Computed values

[RPBE] GaSb (F-43m), under a constant hydrostatic pressure of 8 GPa, in shear on (111) along [11-2], other stresses relaxed, stress and strain counted from the hydrostatic state (remark: not checked against measurements): ideal shear strength (ISS) taken as the first peak in true stress = 2.66 GPa, γ_eng at τ_peak = 17.5 %